* AlBAs2 [P-4m2]: DFT-r2SCAN (remark: doubtful) effective mass of electrons 0.21 m0
* LiTaSe<sub>2</sub> [#187]: DFT-PBEsol effective mass of electrons 0.53 m0
* GaSeBr [#11]: rVV10 effective mass of electrons 0.32 m0
* ordered Ga<sub>0.4</sub>Al<sub>0.6</sub>Sb<sub>0.6</sub>As<sub>0.4</sub> [#44]: DFT-HSE06 effective mass of electrons 0.12 m0
* K<sub>2</sub>LiIrBr<sub>6</sub> [#164]: DFT-r2SCAN effective mass of electrons 0.96 m0
* ordered Sn<sub>0.5</sub>Ge<sub>2.5</sub>N<sub>4</sub> [#216]: DFT-PBEsol effective mass of electrons 0.17 m0
* Li<sub>3</sub>BiS<sub>4</sub> [#121]: DFT-r2SCAN effective mass of electrons 0.77 m0
* HfHgSe2 [R-3m]: DFT-r2SCAN effective mass of electrons 0.41 m0
* ordered RbMg<sub>0.5</sub>Cd<sub>0.5</sub>F<sub>3</sub> [#225]: DFT (LDA) effective mass of electrons 0.49 m0
* Mg<sub>6</sub>SnS<sub>8</sub> [#225]: SCAN effective mass of electrons 0.34 m0
* SnGeSi<sub>4</sub> [#8]: EV93 effective mass of electrons 0.28 m0
* B<sub>2</sub>S<sub>3</sub> [#36]: rMGGAC effective mass of electrons 0.52 m0